Calculated properties

Ca4Ta2O9 [P21/c], W on Ta's site, site 4e at 0.33 0.51 0.16, in the growth that favours it most by r2SCAN with HSE06 band edges (remark: further charges may be stable) => defect formation energy at the valence band maximum (q = +1) -3.46 eV, defect formation energy at the valence band maximum (q = 0) 0.78 eV, defect formation energy at the valence band maximum (q = -1) 5.51 eV, defect formation energy at the valence band maximum (q = -2) 10.59 eV, defect formation energy at the valence band maximum (q = -3) 16.96 eV
Ba2TiSi2O8 [P4bm], Al(Ti), under the most favorable growth conditions for the defect by r2SCAN with HSE06 band edges => defect formation energy at the valence band maximum (q = +3) -0.58 eV, defect formation energy at the valence band maximum (q = +2) -0.39 eV, defect formation energy at the valence band maximum (q = +1) 0.64 eV, defect formation energy at the valence band maximum (q = 0) 1.88 eV
β-strontium orthosilicate [P21/c], N(O), at (0.29, 0.0, 0.57), Wyckoff 4e, for the growth condition that minimizes the defect's E_f by r2SCAN with HSE06 band edges => defect formation energy at the valence band maximum (q = +1) -0.14 eV
2H-BaNiO3 [P63/mmc], Y on Ba's site, in the growth that favours it most by r2SCAN with HSE06 band edges (remark: further charges may be stable) => defect formation energy at the valence band maximum (q = +1) -0.18 eV, defect formation energy at the valence band maximum (q = 0) 2.13 eV
Zn2WO4 [C2/c], interstitial W, in the growth that favours it most by r2SCAN with HSE06 band edges (remark: further charges may be stable) => defect formation energy at the valence band maximum (q = +4) 2.34 eV
BaTe4O9 [C2/c], La(Ba), under the most favorable growth conditions for the defect by r2SCAN with HSE06 band edges => defect formation energy at the valence band maximum (q = +1) -1.52 eV, defect formation energy at the valence band maximum (q = 0) 1.95 eV, defect formation energy at the valence band maximum (q = -1) 4.73 eV
Zn2GeSiN4 [I-4], Ge on Si's site, in equilibrium with the phases into which the crystal would decompose by r2SCAN with HSE06 band edges => defect formation energy at the valence band maximum (q = 0) 0.07 eV
As2TeSe2 [C2/m], Sn(As), 4i site at (0.12, 0, 0.43), under the growth conditions most favorable for the defect by r2SCAN+rVV10 with HSE06 band edges => defect formation energy at the valence band maximum (q = +1) 0.45 eV, defect formation energy at the valence band maximum (q = 0) 0.74 eV
Ba3W2O9 [R-3c], V(W), under the most favorable growth conditions for the defect by r2SCAN with HSE06 band edges => defect formation energy at the valence band maximum (q = +4) 0.39 eV, defect formation energy at the valence band maximum (q = +3) 1.08 eV, defect formation energy at the valence band maximum (q = +2) 2.04 eV, defect formation energy at the valence band maximum (q = +1) 3.40 eV, defect formation energy at the valence band maximum (q = 0) 5.11 eV, defect formation energy at the valence band maximum (q = -1) 7.19 eV
yttrium oxyfluoride (YOF) [P21/c], S(F), under the most favorable growth conditions for the defect by r2SCAN with HSE06 band edges (remark: further charges may be stable) => defect formation energy at the valence band maximum (q = +2) -0.34 eV
Ni2Sc2O7 [Fd-3m], interstitial Ni, in equilibrium with the phases into which the crystal would decompose by r2SCAN with HSE06 band edges (remark: further charges may be stable) => defect formation energy at the valence band maximum (q = +3) -0.40 eV, defect formation energy at the valence band maximum (q = +2) 0.35 eV
SrZnAsF [P4/nmm], O(F), under the most favorable growth conditions for the defect by r2SCAN with HSE06 band edges => defect formation energy at the valence band maximum (q = 0) 0.58 eV